{"formula": "Sr₂SbH", "sg": "#129", "xc": "DFT-PBEsol", "directionally averaged hole effective mass (harmonic mean) [m₀]": 0.507, "Hill-averaged shear modulus GH [GPa]": 28.71, "polycrystalline Young's modulus (Hill) [GPa]": 68.97, "single-crystal elastic constant C11 [GPa]": 72.74, "single-crystal elastic constant C12 [GPa]": 22.57}
{"formula": "KLiTe", "sg": "#187", "case": "fixed KLiSe cell", "xc": "DFT-PBEsol", "average nearest-neighbor distance [angstrom]": 2.807, "Te-site bond length averaged over the 3 nearest neighbours [angstrom]": 2.495}
{"formula": "orthorhombic perovskite bismuth indate", "sg": "#33", "xc": "DFT-HSE06", "calculated energy band gap [eV]": 4.2}
{"formula": "Sr₂IrH₅", "sg": "#107", "xc": "N12-SX", "calculated lowest direct band-gap energy E_dir [eV]": 1.261}